{"compound": "amorphous HfO2 film surface with an areal OH density of 6.7/nm²", "system": "reaction [C6H6N]* + LaCp3 → C5H5* + [C6H6N]La(C5H5)2 (LaCp3 = tris(cyclopentadienyl)lanthanum) at a full inhibitor layer of aniline (bound by aniline + OH* → C6H6N* + H2O; 4.2 per nm²), lateral cell area 1.19 nm², under 10 Pa of gas", "method": "transition-state theory on r²SCAN+rVV10", "remark": "not checked against measurements; one patch of a glass that a learned potential made; with estimated vibrations", "Arrhenius activation energy for desorption of the gaseous product at 250 °C [eV]": 1.47, "log10(A_des / s⁻¹) for the gaseous product at 250 °C": 19.6, "log10[k_des(product) (s⁻¹)] at 250 °C": 5.5}